{"formula": "amorphous Al2O3 with 7.2 OH per nm²", "case": "Ti atom (bonded to 4 Br, and to 2 O of the surface) of intact adsorbed TiBr4, coverage 0.90 per nm²", "xc": "r2SCAN+rVV10", "remark": "one small patch, and a learned potential made the glass; the surface is metastable, as it has a lower form; partly dissociated, with a bond stretched by over 18%; a bond of the surface opens", "minimum bond distance r_min(Ti–Br) [angstrom]": 2.40, "largest bonded Ti–Br distance [angstrom]": 2.85, "minimum Ti–O bond distance to the substrate [angstrom]": 1.97, "largest Ti(adsorbate)–O(surface) bond distance [angstrom]": 2.04, "height above the topmost non-hydrogen atom of the adsorbate-free surface [angstrom]": 0.2}